Calculated properties

At the r2SCAN molecular dynamics level, a lattice C atom given an initial recoil energy in C in Fd-3m (struck atom bonded to 4 C, 184 atoms per cell, 0 K, momentum transfer along [0.69 1 -0.38], 54° off the direction to a bonded atom, C lying 4.3 Å downrange at a lateral offset of 0.8 Å) shows a farthest excursion of the struck atom (after a recoil of 42.8 eV) of 3.38 Å, a farthest excursion of the struck atom (after a recoil of 46.9 eV) of 4.03 Å and a farthest excursion of the struck atom (after a recoil of 51.4 eV) of 4.28 Å. At the r2SCAN molecular dynamics level, a lattice N atom given an initial recoil energy in AlN in P63mc (hexagonal wurtzite lattice, struck atom bound to 4 aluminum atoms, cell of 192 atoms at 0 K, knocked in the [-1 0.57 0.43 0.55] direction, 33° from heading straight for a bonded atom, initial line of flight missing the aluminum atom 1.6 Å ahead by 1.0 Å) shows a farthest excursion of the struck atom (after a recoil of 11.9 eV) of 1.20 Å, a farthest excursion of the struck atom (after a recoil of 17.2 eV) of 1.77 Å, a farthest excursion of the struck atom (after a recoil of 18.8 eV) of 2.06 Å and a farthest excursion of the struck atom (after a recoil of 20.6 eV) of 4.64 Å.